Simulation summary

Formula & Symmetry & System & Theory & Remark & Result \\
\hline
wurtzite Zn$_{0.67}$Mg$_{0.33}$O with yttrium substituted on 8.33% of cation sites and a compensating cation-vacancy concentration of 4.17% of cation sites & - & cell and ions relaxed to zero stress, single Zn$_{26}$Mg$_{16}$Y$_{4}$O$_{48}$ SQS cell & LDA & not checked against measurements & c-axis longitudinal speed of sound under open-circuit conditions 6.41 km s⁻¹ \\
gas-phase reaction WCl4 + H2 → WHCl3 + HCl & - & - & PBE0-D3(BJ) & - & magnitude of the imaginary vibrational frequency at the first-order saddle point 453 1/cm; d‡(H···H), breaking bond 1.036 Å; W···Cl separation in the TS structure for the bond undergoing scission 2.545 Å; forming Cl-H bond length in the transition state 1.609 Å; forming W-H bond length in the transition state 1.770 Å \\
a-In–Ga–Zn–O with cation ratio In:Ga:Zn = 1:4:1 & - & O atom (bonded to 1 In and 2 Ga; 2.69 Å from the defect) at an O vacancy holding two H (charge 0; as two H on metals; the missing O was bonded to 3 Ga; nearest metals Ga at 1.8 Å, Ga at 2.0 Å, Ga at 2.4 Å, Ga at 2.8 Å and Zn at 3.2 Å) & r²SCAN & such values missed their lab check; a learned potential made the glass & ¹⁷O quadrupolar coupling constant C_Q 5.87 MHz; EFG asymmetry parameter η 0.51 \\
F-terminated α-cristobalite SiO$_{2}$(101) (4.9 F nm⁻²) & - & etch step (*O)SiF3 + CF2(g) → SiF3-CF2-*O (CF2 inserting into the Si-O back bond; once the site has reacted with 2 HF), supercell cross-section 1.63 nm² & RPBE//r2SCAN+rVV10 & not checked against measurements & E$_{ads}$ of the reactant (negative if bound) -0.07 eV; reaction energy from separated reactants to product -0.50 eV \\
single Ni atom adsorbed at an A-type, square-microfaceted step of Ru(0001) & - & - & GGA-PBEsol & - & d$_{NN}$(Ru) at the step foot 2.41 Å; q$_{B}$ at the foot of the step 0.00 e; magnitude of the Hirshfeld spin moment at the step's foot 0.00 μB \\
amorphous In-Ga-Zn oxide (In:Ga:Zn = 1:1:2) & - & O atom (bonded to 4 Zn at 1.96 to 2.09 Å), defect-free, quenched sample 3 & HSE06 on r2SCAN geometries & such values missed their lab check; a learned potential made the glass & ¹⁷O quadrupolar coupling constant C_Q 4.70 MHz \\
amorphous solid Mo$_{35}$Al$_{65}$ & - & quenched from the melt & r2SCAN on PBEsol geometries & a learned potential made the glass & electronic density of states at the Fermi energy 0.44 states/(eV atom) \\
TaAs & I4$_{1}$md & free-standing (001) slab, 1.76 nm thick,, 12 atomic planes, top and bottom surfaces differ, upper one terminated by Ta & PBEsol on rescaled r2SCAN geometries & this method missed its lab check on elements' work functions & electron work function W, mean of the top and bottom sides 4.64 eV \\